DFT results

[r²SCAN+rVV10] SnLiS2 in P-3m1: formation energy = -0.80 eV atom⁻¹
[DFT (r2SCAN)] CsCl-type ruthenium monosilicide, (2 1 1) surface plane: workfunction = 4.83 eV
[r²SCAN+rVV10] monoclinic Li3InCl6 in C2/m, (13-1) surface: surface energy = 0.30 J/m^2
[r²SCAN+rVV10] HgHf2C in P6_3/mmc: atomic volume = 17.0 Å³ per atom